RPBE + defect scattering theory run on calcium disilicide in R-3m, rhombohedral, interstitial O atom (remark: not checked against measurements) finished: Tr(Δρ_0)/(3c) (c → 0) = 20.3 μΩ cm per at.%
DFT-HSE06 run on hafnium zirconate in P21, monoclinic, Ge substituting for Hf, alloy with an ordered atomic arrangement (remark: the carriers may be the host's own; a charge may not be stable) finished: maximum stable charge state, q_max = 2 e